Computed values

formula & space group & functional & result \\
\hline
Li3CoGa3O8 & R-3m & r²SCAN+U & splitting between the top valence band and the next same-spin band 0.00 eV \\
F$_{5}$RbTc & No. 15 & r2SCAN & splitting between the top valence band and the next same-spin band 0.60 eV \\
CeNa₃I₆ & C2 & r²SCAN+U & splitting between the top valence band and the next same-spin band 0.58 eV; splitting between the highest spin-up and highest spin-down valence states 0.59 eV \\
As$_{2}$CoO$_{7}$Zn & No. 14 & r²SCAN+U & splitting between the top valence band and the next same-spin band 0.00 eV \\
Li$_{6}$Mn$_{5}$O$_{10}$ & No. 8 & r²SCAN+U & splitting between the top valence band and the next same-spin band 0.50 eV \\
CaBiRuO6 & P-31c & r2SCAN & splitting between the top valence band and the next same-spin band 0.00 eV \\
K4La3CeTe8 & R-3m & r²SCAN+rVV10 & splitting between the top valence band and the next same-spin band 0.80 eV; splitting between the highest spin-up and highest spin-down valence states 0.77 eV \\
GeLiMnO$_{4}$ & No. 74 & r²SCAN+U & splitting between the top valence band and the next same-spin band 1.70 eV \\
O$_{3}$SrV & No. 127 & r²SCAN+U & splitting between the top valence band and the next same-spin band 0.00 eV \\
AcCoO$_{6}$Tc & No. 149 & r²SCAN+U & splitting between the top valence band and the next same-spin band 0.78 eV \\
Cu3Cr4(PO4)6 & P-1 & r²SCAN+U & splitting between the top valence band and the next same-spin band 0.02 eV \\
KCu(HSeO3)2Cl & P2/c & r2SCAN & splitting between the top valence band and the next same-spin band 0.41 eV \\
AgCrS$_{4}$Zr & No. 3 & r2SCAN & splitting between the top valence band and the next same-spin band 0.23 eV \\
MnMoO$_{6}$Ra$_{2}$ & No. 225 & r²SCAN+U & splitting between the top valence band and the next same-spin band 0.02 eV \\
Cd$_{2}$Na$_{2}$O$_{6}$Os & No. 12 & r2SCAN & splitting between the top valence band and the next same-spin band 0.03 eV \\
CuF$_{12}$Rb$_{4}$Zn$_{3}$ & No. 139 & r2SCAN & splitting between the top valence band and the next same-spin band 0.57 eV \\